r2SCAN meta-GGA run on orthorhombic PdPtSb (Pnma, No. 62) finished: mean net atomic charge of Pd from Bader analysis = -0.16 e, mean net atomic charge of Pt from Bader analysis = -0.61 e, mean net atomic charge of Sb from Bader analysis = 0.77 e
r2SCAN+rVV10 run on triclinic C13H15ClINO2 (P-1, No. 2) finished: N 2p electron count per atom (filled states) = 3.1, N 2p-band center vs. VBM (occupied states) = -6.77 eV, I 5p electron count per atom (filled states) = 4.9, I 5p-band center vs. VBM (occupied states) = -1.81 eV, Cl 3p electron count per atom (filled states) = 5.7, Cl 3p-band center vs. VBM (occupied states) = -1.39 eV
r2SCAN meta-GGA run on hexagonal HoPtAs (P63/mmc, No. 194) finished: R at λ = 450 nm = 40 %, R at λ = 550 nm = 42 %, R at λ = 633 nm = 45 %, R at λ = 650 nm = 46 %
r2SCAN meta-GGA run on rhombohedral Sn2PSe (R-3m, No. 166) finished: position of the reflectivity dip = 410 nm, minimum reflectance of the dip = 64 %
r2SCAN shifted to the HSE06 gap run on orthorhombic Li2NpO3 (Cmmm, No. 65) finished: a-axis refractive index at 589 nm = 1.96, refractive index at 589 nm for light polarized along b = 1.83, refractive index nc at 589 nm = 2.32
r2SCAN meta-GGA run on monoclinic BaAlNbO5 (C2/c, No. 15) (remark: elastically unstable) finished: C46 = 21.6 GPa
r2SCAN meta-GGA run on monoclinic AgCu2F4 (C2/c, No. 15) finished: atomic volume = 12.5 Å³/atom
r2SCAN+rVV10 run on trigonal AgMgI3 (P-31m, No. 162) finished: Ag 4d electron count per atom (filled states) = 9.9, Ag 4d-band center vs. VBM (occupied states) = -2.82 eV, I 5p electron count per atom (filled states) = 5.6, I 5p-band center vs. VBM (occupied states) = -1.79 eV
r2SCAN meta-GGA run on double half-Heusler Ti2FeNiSb2 (I-42d, No. 122) finished: valence-band separation Ev1 − Ev2 = 0.00 eV
r2SCAN meta-GGA run on orthorhombic Pd8Al2Sn (Immm, No. 71) finished: Sn 5p electron count per atom (filled states) = 2.4, normalized first moment of the occupied Sn 5p projected density of states about EF = -4.25 eV
r2SCAN meta-GGA run on tetragonal Zr4CuP (P4/mcc, No. 124) finished: C11 = 194 GPa, C12 = 98.2 GPa, C13 = 93.0 GPa, C33 = 185 GPa, C44 = 66.3 GPa, C66 = 31.9 GPa
r2SCAN meta-GGA run on trigonal LaScNi2Ga2 (P-3m1, No. 164) finished: intraband plasma frequency = 3.43 eV, RMS Fermi velocity = 3.16 ×10⁵ m/s, ρ0λ product = 15.2 ×10⁻¹⁶ Ω m², plasma frequency along the direction where it is lowest = 2.87 eV, plasma frequency along the direction where it is highest = 3.68 eV, resistivity scaling figure of merit ρλ for the best axis = 14.4 ×10⁻¹⁶ Ω m²